First-principles data

hexagonal MgHf2C in P63/mmc was studied in LDA, where its density of states within about 0.4 eV of the Fermi energy equals 0.663 states/eV per atom.